First-principles data

## monoclinic Mo2Ti2ZrN5 (C2/m), (001) plane strained biaxially by -3%
LDA (VWN) results
DOS near EF (about ±0.2 eV): 0.440 states/eV per atom